Calculated properties

With DFT-r2SCAN, we obtain for the (11-20) surface plane of Nb2Ta6Ti in P-3m1 (4.6 Å film) a surface energy of 2.4 J/m².